Calculated properties

DFT (r2SCAN) predicts that trigonal In2AlAs3 in P3m1 (remark: without LO-TO splitting) has a highest optical phonon frequency at Γ of 356 cm^-1.
CHGNet 0.3.0 (machine-learned potential) predicts that tetragonal Au2TiMoO6 in P4/mmm (remark: without LO-TO splitting) has a highest optical phonon frequency at Γ of 615 cm^-1.
PET-OMAD-S (machine-learned potential) gives fluorite-type ScH2 in Fm-3m ((001)-plane biaxial strain: +1%) (remark: without LO-TO splitting) a highest optical phonon frequency at Γ of 1178 cm^-1.
DFT (PBE) gives VOs2Al in Fm-3m (remark: without LO-TO splitting) a highest optical phonon frequency at Γ of 346 cm^-1.